{"formula": "LaPtNiAl", "sg": "R3m, No. 160", "case": "gallium at the aluminum position, 1/8 substitution", "xc": "DFT-HSE06", "remark": "doubtful: it includes the strain energy of another functional's geometry", "substitution energy E_sub [eV]": 0.25}
{"formula": "La₃Fe₂Sn₇", "sg": "P2/m, No. 10", "case": "barium at the lanthanum position (next to 4 Fe and 10 Sn), 1/6 substitution", "xc": "DFT-r2SCAN", "remark": "doubtful: it includes the strain energy of another functional's geometry", "substitution energy E_sub [eV]": 0.53}
{"formula": "orthorhombic CuGeO₃", "case": "cadmium at the germanium position, 1/6 substitution", "xc": "r2SCAN+rVV10", "remark": "not the ground state", "unit-cell parameter a [angstrom]": 8.104, "b-axis length [angstrom]": 2.965, "unit-cell parameter c [angstrom]": 4.818, "average bond length at the dopant site (4 nearest neighbors) [angstrom]": 2.124, "ΔV_atom/V_atom [%]": -0.627}
{"formula": "Ba₂Au₅Ga", "sg": "I4mm, No. 107", "xc": "MACE-MPA-0 (machine-learned potential)", "V/N [Å3/atom]": 28.3}
{"formula": "In₃AlP₃As", "sg": "Pmm2, No. 25", "case": "neutral aluminum monovacancy, 32-atom supercell", "xc": "DFT-r2SCAN", "remark": "doubtful: the moment doesn't fit the electron count, so bands are partly filled on this k-mesh", "total spin magnetic moment of the cell [μB]": 1.889, "maximum local spin moment [μB]": 0.379}
{"formula": "LaSn", "sg": "Cmcm, No. 63", "case": "(001) surface, 8.8 Å slab", "xc": "SevenNet-l3i5 (machine-learned potential)", "E_surf [J m⁻²]": 0.58}
{"formula": "SrPbSe₂", "sg": "P4/mmm, No. 123", "case": "(110) surface, 12.3 Å slab", "xc": "PET-MAD-S 1.6 (machine-learned potential)", "E_surf [J m⁻²]": 0.31}
{"formula": "Li₂PbF₆", "sg": "R3, No. 146", "case": "neutral fluorine monovacancy (site 2 of 2), 36-atom supercell", "xc": "DFT-r2SCAN", "total spin magnetic moment of the cell [μB]": 1, "maximum local spin moment [μB]": 0.180}
{"formula": "HfNb₂Si₂C₅", "sg": "Cm, No. 8", "case": "tantalum at the niobium position (site 2 of 2), 1/6 substitution", "xc": "DFT-PBEsol", "near-Fermi-level density of states (DOS, window half-width ≈ 0.4 eV) [states/eV per atom]": 0.334}
{"formula": "MoCo₂Al", "sg": "P4/mmm, No. 123", "xc": "PET-OMat-S (machine-learned potential)", "bulk elastic modulus [GPa]": 207}
{"formula": "Pd3PtNi4Sn8", "sg": "I4mm", "xc": "DFT-r2SCAN", "V/N [Å3/atom]": 18.0}
{"formula": "TaWN", "sg": "P31m, No. 157", "case": "(101̄0) surface, 4.5 Å slab", "xc": "DFT-r2SCAN", "nearest-neighbor distance averaged over all atoms [angstrom]": 2.008, "slab thickness d between the centres of the outermost atoms [angstrom]": 3.061, "minimum atomic pair distance r_min [angstrom]": 1.977}
{"formula": "BeCdSe2", "sg": "Pmc21", "case": "(010) surface, 20.9 Å film", "xc": "DFT-PBEsol", "IP [eV]": 5.45}
{"formula": "TiAl3-type VPd₃", "xc": "DFT-HSE06", "remark": "doubtful: the cell isn't fully relaxed", "near-Fermi-level density of states (DOS, window half-width ≈ 0.4 eV) [states/eV per atom]": 0.424, "spin polarisation in the vicinity of the Fermi level [%]": 4.69, "maximum local spin moment [μB]": 2.279}
{"formula": "KFeCl₄", "sg": "P2₁/c, No. 14", "case": "(001) surface, 14.6 Å slab", "xc": "DFT (LDA)", "IP [eV]": 7.24}
{"formula": "Mn₂Rh₃Ge", "sg": "Cmmm, No. 65", "case": "(010) surface, 6.4 Å slab", "xc": "DFT-HSE06", "near-Fermi-level density of states (DOS, window half-width ≈ 0.2 eV) [states/eV per atom]": 0.322, "spin polarisation in the vicinity of the Fermi level [%]": 14.98, "maximum local spin moment [μB]": 4.405}